With r2SCAN, we obtain for AgGeBi [P3m1, trigonal] (remark: doubtful: the cell's symmetry or starting geometry may have kept it from a lower structure) a density of states within about 0.2 eV of the Fermi level of 0.406 states/eV per atom and a mean Fermi velocity of 8.538 10⁵ m/s.

Calculations on HfTaAg [P4/nmm, tetragonal] with HSE06 yield a density of states within about 0.2 eV of the Fermi level of 0.642 states/eV per atom.

With r²SCAN+SOC, we obtain for La2AgAuIn2Ga4 [C2] (+1.6% biaxial strain in the (001) plane, other dimensions held) a density of states within about 0.2 eV of the Fermi level of 0.291 states/eV per atom.

With PBEsol, we obtain for ZnPd₂Al₄ [Cmmm, orthorhombic] a density of states within about 0.2 eV of the Fermi level of 0.213 states/eV per atom, a shear modulus (Hill average) of 47.89 GPa, a Young's modulus (Hill average) of 127.5 GPa, a Poisson's ratio (Hill average) of 0.331, a longitudinal speed of sound in a polycrystal of 5.649 km/s and a transverse speed of sound in a polycrystal of 2.839 km/s.

With PBEsol+SOC, we obtain for RuIr₂CuAl₄ [P4mm, tetragonal] a density of states within about 0.2 eV of the Fermi level of 0.242 states/eV per atom.

Calculations on ZrZnCu4 [F-43m] with PBEsol yield a density of states within about 0.2 eV of the Fermi level of 0.273 states/eV per atom, a shear modulus (Hill average) of 66.22 GPa, a Young's modulus (Hill average) of 173.4 GPa, an elastic constant C11 of 215.7 GPa, an elastic constant C12 of 119.9 GPa and an elastic constant C44 of 82.26 GPa.

With HSE06, we obtain for AgCu [Pm3̄m, cubic] (constrained to the PdCu lattice) a density of states within about 0.2 eV of the Fermi level of 0.256 states/eV per atom and a mean Fermi velocity of 12.08 10⁵ m/s.

Calculations on CaRh₂GaSi [I4mm, tetragonal] with r2SCAN yield a density of states within about 0.2 eV of the Fermi level of 0.392 states/eV per atom.